| Formula | System | Functional | Remark | Quadrupole coupling C_Q of ¹⁷O [MHz] | Field-gradient asymmetry η |
|---|---|---|---|---|---|
| InGaZnO4 with an amorphous structure | O atom (neighbours Ga at 1.92 Å (which has 4 O), Ga at 2.12 Å (5 O), In at 2.16 Å (5 O), In at 2.22 Å (5 O); 3.6 Å from the defect) at interstitial H (charge -1; as H on metal; nearest metals Zn at 1.7 Å, In at 1.9 Å, Zn at 2.6 Å, Zn at 3.4 Å and Ga at 3.4 Å) | LAK on r2SCAN geometries | such values missed their lab check; a learned potential made the glass; usually not the lowest form at this charge | 2.87 | 0.32 |